compound  space group  system  functional  remark  result
InZr<sub>2</sub>C MAX phase  P6<sub>3</sub>/mmc, #194  (11-20) slab, 8.3 Å film  LDA  -  density of states within about 0.2 eV of the Fermi level 0.807 states/eV per atom
CuAuSb  Pmm2, #25  -  r2SCAN  -  density of states within about 0.2 eV of the Fermi level 0.340 states/eV per atom
Mo<sub>2</sub>WSi<sub>6</sub>  -  (001) surface slab, about 10 Å thick ({100} on the underlying tetragonal axes), with Ta for the outermost Mo  PBEsol  -  density of states within about 0.2 eV of the Fermi level 0.434 states/eV per atom
NbN  -  (10-10) surface slab, about 8 Å thick, with Hf for the outermost Nb  r²SCAN+SOC  -  density of states within about 0.2 eV of the Fermi level 0.346 states/eV per atom
ZrTaN2  P-3m1  (10-10) surface, 10.4 Å film  PBEsol  -  density of states within about 0.2 eV of the Fermi level 0.469 states/eV per atom
MoSnS<sub>4</sub>  Cm, #8  ultrathin sheet, 1 layer  PBE+D3(BJ)  -  density of states within about 0.2 eV of the Fermi level 0.359 states/eV per atom
orthorhombic NiGe  -  (100) slab, 7.9 Å film  PBE  -  density of states within about 0.2 eV of the Fermi level 0.568 states/eV per atom
CoFeBaAs<sub>2</sub>  I-4m2, #119  -  optB86b-vdW  -  density of states within about 0.2 eV of the Fermi level 0.568 states/eV per atom
Ni<sub>2</sub>LaGe<sub>2</sub>  I4/mmm, #139  (100) slab, 8.3 Å film  r2SCAN  doubtful  density of states within about 0.2 eV of the Fermi level 0.618 states/eV per atom
ordered Hf<sub>0.5</sub>Zr<sub>0.5</sub>Si  P2<sub>1</sub>/m, #11  (010) slab, 3.8 Å film  PBE  -  density of states within about 0.2 eV of the Fermi level 0.631 states/eV per atom
GaPtFeMn  F-43m, #216  (110) slab, 6.3 Å film  PBE  -  density of states within about 0.2 eV of the Fermi level 1.099 states/eV per atom; spin polarisation near the Fermi level -50.11 %; largest spin moment on one atom 3.529 μB
Hf3Sb  P63/mmc  (0001) surface, 7.7 Å film  PBE  -  density of states within about 0.2 eV of the Fermi level 1.092 states/eV per atom